Crystal & System & Method & Remark & Change in transition-state energy from the clean surface, with both energies relative to the gas [eV] \\
\hline
Co(CO)$_3$(NO)* dissociation to Co(CO)$_3$* and NO* on the Si-terminated CoSi$_2$(111) surface at a precoverage of 8.1 H nm⁻² & surface cell area 1.12 nm² & optB88-vdW//rev-vdW-DF2 & the same calculation in rev-vdW-DF2 missed its lab check on clean surfaces' barriers; counts from the reactant's rearranged layer; the top may be too high, as its layer is in a higher form than the reactant's; the clean surface's value is doubtful; DFT didn't follow the whole path; it binds differently on the clean surface & -0.16 \\